First-principles data

According to r²SCAN, NaHg2O2I in P6_222 has a share of the lattice thermal conductivity that is tunnelling between modes in r2SCAN at 300 K of 13 %, a ratio of the best direction's lattice thermal conductivity to the worst's at 300 K by the Boltzmann equation in r2SCAN of 2.44, a lattice thermal conductivity in its worst direction at 300 K by the Boltzmann equation in r2SCAN of 1.24 W/(m K), a mean width of the phonons, as a share of their frequency, in r2SCAN at 300 K of 4.0 %, a lattice thermal conductivity in its best direction at 300 K by the Boltzmann equation in r2SCAN of 3.03 W/(m K) and a free path beyond which half of the heat is carried at 300 K by the Boltzmann equation in r2SCAN of 15.9 nm.
At the r²SCAN level, BaAg2Hg2O4 in P4/nbm shows a share of the lattice thermal conductivity that is tunnelling between modes in r2SCAN at 300 K of 15 %, a ratio of the best direction's lattice thermal conductivity to the worst's at 300 K by the Boltzmann equation in r2SCAN of 1.26, a lattice thermal conductivity in its worst direction at 300 K by the Boltzmann equation in r2SCAN of 1.29 W/(m K), a mean width of the phonons, as a share of their frequency, in r2SCAN at 300 K of 4.3 %, a lattice thermal conductivity in its best direction at 300 K by the Boltzmann equation in r2SCAN of 1.63 W/(m K) and a free path beyond which half of the heat is carried at 300 K by the Boltzmann equation in r2SCAN of 15.8 nm.
According to r²SCAN, hexagonal trilithium antimonide in P6_3/mmc has a share of the lattice thermal conductivity that is tunnelling between modes in r2SCAN at 300 K of 7 %, a ratio of the best direction's lattice thermal conductivity to the worst's at 300 K by the Boltzmann equation in r2SCAN of 1.08, a lattice thermal conductivity in its worst direction at 300 K by the Boltzmann equation in r2SCAN of 2.71 W/(m K), a mean width of the phonons, as a share of their frequency, in r2SCAN at 300 K of 6.9 %, a lattice thermal conductivity in its best direction at 300 K by the Boltzmann equation in r2SCAN of 2.93 W/(m K) and a free path beyond which half of the heat is carried at 300 K by the Boltzmann equation in r2SCAN of 17.8 nm.
At the r²SCAN level, CsUO3Cl in P21/m shows a share of the lattice thermal conductivity that is tunnelling between modes in r2SCAN at 300 K of 14 %, a ratio of the best direction's lattice thermal conductivity to the worst's at 300 K by the Boltzmann equation in r2SCAN of 5.51, a lattice thermal conductivity in its worst direction at 300 K by the Boltzmann equation in r2SCAN of 0.39 W/(m K), a mean width of the phonons, as a share of their frequency, in r2SCAN at 300 K of 4.8 %, a lattice thermal conductivity in its best direction at 300 K by the Boltzmann equation in r2SCAN of 2.15 W/(m K) and a mean lattice thermal conductivity with one isotope of each element at 300 K by the Boltzmann equation in r2SCAN of 1.05 W/(m K).
According to r²SCAN, cotunnite-type thorium disulphide has a share of the lattice thermal conductivity that is tunnelling between modes in r2SCAN at 300 K of 7 %, a ratio of the best direction's lattice thermal conductivity to the worst's at 300 K by the Boltzmann equation in r2SCAN of 1.24, a lattice thermal conductivity in its worst direction at 300 K by the Boltzmann equation in r2SCAN of 2.26 W/(m K), a mean width of the phonons, as a share of their frequency, in r2SCAN at 300 K of 2.2 %, a lattice thermal conductivity in its best direction at 300 K by the Boltzmann equation in r2SCAN of 2.81 W/(m K) and a free path beyond which half of the heat is carried at 300 K by the Boltzmann equation in r2SCAN of 21.7 nm.
According to Boltzmann equation in r2SCAN, Dy2O2(SO4) (dysprosium oxysulfate) in C2/c has a share of the lattice thermal conductivity that is tunnelling between modes in r2SCAN at 300 K of 8 %, a mean lattice thermal conductivity at 300 K by the Boltzmann equation in r2SCAN of 4.15 W/(m K), a ratio of the best direction's lattice thermal conductivity to the worst's at 300 K by the Boltzmann equation in r2SCAN of 2.21, a lattice thermal conductivity in its worst direction at 300 K by the Boltzmann equation in r2SCAN of 2.41 W/(m K) and a mean width of the phonons, as a share of their frequency, in r2SCAN at 300 K of 1.7 %.
According to r²SCAN, K3AuGe4 in Pmmn has a share of the lattice thermal conductivity that is tunnelling between modes in r2SCAN at 300 K of 16 %, a ratio of the best direction's lattice thermal conductivity to the worst's at 300 K by the Boltzmann equation in r2SCAN of 2.50, a lattice thermal conductivity in its worst direction at 300 K by the Boltzmann equation in r2SCAN of 0.44 W/(m K), a mean width of the phonons, as a share of their frequency, in r2SCAN at 300 K of 6.6 %, a lattice thermal conductivity in its best direction at 300 K by the Boltzmann equation in r2SCAN of 1.11 W/(m K) and a free path beyond which half of the heat is carried at 300 K by the Boltzmann equation in r2SCAN of 15.3 nm.
According to r²SCAN, tetragonal argentic oxide has a share of the lattice thermal conductivity that is tunnelling between modes in r2SCAN at 300 K of 9 %, a ratio of the best direction's lattice thermal conductivity to the worst's at 300 K by the Boltzmann equation in r2SCAN of 1.18, a lattice thermal conductivity in its worst direction at 300 K by the Boltzmann equation in r2SCAN of 3.22 W/(m K), a mean width of the phonons, as a share of their frequency, in r2SCAN at 300 K of 1.6 %, a lattice thermal conductivity in its best direction at 300 K by the Boltzmann equation in r2SCAN of 3.82 W/(m K) and a free path beyond which half of the heat is carried at 300 K by the Boltzmann equation in r2SCAN of 6.4 nm.
According to r²SCAN, La2ReO5 in I4/m has a share of the lattice thermal conductivity that is tunnelling between modes in r2SCAN at 300 K of 7 %, a ratio of the best direction's lattice thermal conductivity to the worst's at 300 K by the Boltzmann equation in r2SCAN of 1.02, a lattice thermal conductivity in its worst direction at 300 K by the Boltzmann equation in r2SCAN of 6.07 W/(m K), a mean width of the phonons, as a share of their frequency, in r2SCAN at 300 K of 2.7 %, a lattice thermal conductivity in its best direction at 300 K by the Boltzmann equation in r2SCAN of 6.21 W/(m K) and a free path beyond which half of the heat is carried at 300 K by the Boltzmann equation in r2SCAN of 76.0 nm.
According to r²SCAN, Na3BiO4 in P2/c has a share of the lattice thermal conductivity that is tunnelling between modes in r2SCAN at 300 K of 10 %, a mean width of the phonons, as a share of their frequency, in r2SCAN at 300 K of 2.9 %, a lattice thermal conductivity in its best direction at 300 K by the Boltzmann equation in r2SCAN of 3.41 W/(m K), a free path beyond which half of the heat is carried at 300 K by the Boltzmann equation in r2SCAN of 21.9 nm, a mean lattice thermal conductivity with one isotope of each element at 300 K by the Boltzmann equation in r2SCAN of 2.91 W/(m K) and a share of the heat-carrying phonons' scattering that is by four-phonon collisions at 300 K by the Boltzmann equation in r2SCAN of 11 %.
At the r²SCAN level, YScS3 in Pnma shows a share of the lattice thermal conductivity that is tunnelling between modes in r2SCAN at 300 K of 16 %, a mean width of the phonons, as a share of their frequency, in r2SCAN at 300 K of 2.3 %, a lattice thermal conductivity in its best direction at 300 K by the Boltzmann equation in r2SCAN of 2.33 W/(m K), a free path beyond which half of the heat is carried at 300 K by the Boltzmann equation in r2SCAN of 8.0 nm, a mean lattice thermal conductivity with one isotope of each element at 300 K by the Boltzmann equation in r2SCAN of 2.16 W/(m K) and a share of the heat-carrying phonons' scattering that is by four-phonon collisions at 300 K by the Boltzmann equation in r2SCAN of 16 %.
According to r²SCAN, RbNa2AgO2 in Pnnm has a share of the lattice thermal conductivity that is tunnelling between modes in r2SCAN at 300 K of 11 %, a ratio of the best direction's lattice thermal conductivity to the worst's at 300 K by the Boltzmann equation in r2SCAN of 1.40, a lattice thermal conductivity in its worst direction at 300 K by the Boltzmann equation in r2SCAN of 1.57 W/(m K), a mean width of the phonons, as a share of their frequency, in r2SCAN at 300 K of 3.9 %, a lattice thermal conductivity in its best direction at 300 K by the Boltzmann equation in r2SCAN of 2.20 W/(m K) and a free path beyond which half of the heat is carried at 300 K by the Boltzmann equation in r2SCAN of 7.6 nm.